Calculated properties

calcite-type indium borate, temperature: 300 | Boltzmann equation in PET-OMAD, on a structure that the potential relaxed and DFT didn't | ratio of coherences' conductivity κ_C to total lattice thermal conductivity at 300 K (Boltzmann equation, machine-learned force field): 2 % | MLIP-BTE ratio of four-phonon to total scattering for heat-conducting modes at T = 300 K: 5 % | Λ_50 at 300 K (phonon BTE, MLIP): 49.3 nm